{"formula": "Ga3PAs2", "sg": "Pmm2", "xc": "DFT (r2SCAN)", "volume per atom [A^3/atom]": 21.9}
{"formula": "Ca2Rh3As", "sg": "R-3m", "case": "-0.5% biaxial strain in the (0001) plane", "xc": "DFT (PBEsol)", "volume per atom [A^3/atom]": 17.0}
{"formula": "B2 RhAl", "sg": "Pm-3m", "case": "-1% uniaxial strain parallel to [110]", "xc": "vdW-DF-cx", "volume per atom [A^3/atom]": 13.3}
{"formula": "ZrTiPd", "sg": "P4/nmm", "xc": "hybrid DFT (HSE06)", "formation energy per atom [eV atom⁻¹]": -0.51}